DFT-PBE run on wurtzite InN [P6_3mc, no. 186], v_In^× defect, 36-atom host supercell finished: total spin moment per cell = 3.074 μB, largest on-site spin moment = 0.455 μB
PBE+U run on ordered Mg0.5Zn0.5O [R-3m, no. 166], N_O defect, biaxial ε∥ = -3% in (0001) ({111} in cubic indices), 1/14 substitution finished: total spin moment per cell = 1 μB, largest on-site spin moment = 0.419 μB
DFT-PBE run on WO3 [Cmcm, no. 63], F_O defect (next to 2 W), dopant: F, 8.33% (remark: doubtful) finished: total spin moment per cell = 0.207 μB, largest on-site spin moment = 0.052 μB
RPBE run on LaYNb2O8 [C2, no. 5], N_O defect (site 4 of 4), on 1 of 16 sublattice sites finished: total spin moment per cell = 1 μB, largest on-site spin moment = 0.529 μB
DFT-PBE run on GaAl2N3 [Cm, no. 8], Zn_Ga defect (site 2 of 2), on 1 of 6 sublattice sites (remark: doubtful: the moment doesn't fit the electron count, so bands are partly filled on this k-mesh) finished: total spin moment per cell = 0.870 μB, largest on-site spin moment = 0.118 μB
DFT-PBEsol run on Sr2ZrSnO6 [I4/m, no. 87], Sc_Sr defect, on 1 of 6 sublattice sites (remark: doubtful: the moment doesn't fit the electron count, so bands are partly filled on this k-mesh) finished: total spin moment per cell = 0.782 μB, largest on-site spin moment = 0.534 μB
DFT-PBEsol run on ordered Sn0.5Si2.5N4 [Pm, no. 6], Se_N defect (site 6 of 8), on 1 of 16 sublattice sites finished: total spin moment per cell = 0.989 μB, largest on-site spin moment = 0.274 μB
DFT-r2SCAN run on BiIr2NbS8, v_Ir^× defect (site 2 of 2) in a sheet, 36-atom host supercell finished: total spin moment per cell = 1 μB, largest on-site spin moment = 0.257 μB
DFT-HSE06 run on GeCr2SiSe6, Ge_Cr^× defect in a sheet, 30-atom host supercell finished: total spin moment per cell = 14 μB, largest on-site spin moment = 3.200 μB
DFT-PBE run on ordered Ga0.5Al0.5N [P3m1, no. 156], v_Ga^× defect (site 3 of 3), 48-atom host supercell (remark: doubtful) finished: total spin moment per cell = 1 μB
PBE+D3(BJ) run on In3GaSe2S2 [Pm, no. 6], Cd_Ga defect, on 1 of 4 sublattice sites finished: total spin moment per cell = 0.992 μB, largest on-site spin moment = 0.128 μB
DFT-r2SCAN run on In2GaAlO6 [P-6m2, no. 187], Zn_Ga defect, on 1 of 4 sublattice sites finished: total spin moment per cell = 1 μB, largest on-site spin moment = 0.171 μB